DFT results

Task: estimate the PBEsol on r²SCAN geometries result for diffusion of interstitial Sn in tantalum mononitride (P$\bar{6}$2m) (remark: not checked against measurements; may not be converged with the cell's size).
Answer: solution energy at the highest saddle point, relative to bulk Sn 14.45 eV

Q: What does RPBE on r²SCAN geometries give for diffusion of interstitial Be in zirconium (P6$_3$/mmc) (remark: not checked against measurements)?
A: The solution energy at the highest saddle point, relative to bulk Be is 2.04 eV.

Task: estimate the RPBE on r²SCAN geometries result for Ir migration by the interstitial mechanism in ZrB2 (P6/mmm) (remark: not checked against measurements; may not be converged with the cell's size).
Answer: solution energy at the highest saddle point, relative to bulk Ir 10.99 eV

Task: estimate the RPBE on r²SCAN geometries result for diffusion of interstitial Ti in hafnium diboride (P6/mmm) (remark: not checked against measurements; may not be converged with the cell's size).
Answer: solution energy at the highest saddle point, relative to bulk Ti 12.88 eV

Task: estimate the PBEsol on r²SCAN geometries result for diffusion of interstitial Pd in moly disilicide (I4/mmm) (remark: not checked against measurements; may not be converged with the cell's size).
Answer: solution energy at the highest saddle point, relative to bulk Pd 7.06 eV